SrCu2O3 (Cmmm, #65) by r2SCAN+U => average volume per atom 13 Å³/atom
W5Ni2Rh3Ir6 (Pm, #6) by DFT (r2SCAN) => formation energy per atom -0.3 eV/atom
LaMg2Ni9 (R-3m, #166), (01-12)-oriented surface by DFT (r2SCAN) => surface formation energy 1.8 J m-2
K19BaO(CN2)8F3 (Cm, #8) by r2SCAN+rVV10 => formation energy per atom -1.0 eV/atom